First-principles data

We ran DFT (r2SCAN) on Sc2Si3 (100) in Fdd2 (9.0 Å thin film) and found that its average distance from each atom to its closest neighbor is 2.554 Å, its slab thickness between the outermost nuclei is 8.073 Å and its shortest interatomic distance d_min is 2.387 Å. We ran hybrid DFT (HSE06) on the (100) surface of CdZn2Te3 in Cmc21 (13.1 Å film) and found that its average distance from each atom to its closest neighbor is 2.650 Å, its slab thickness between the outermost nuclei is 11.63 Å and its shortest interatomic distance d_min is 2.579 Å.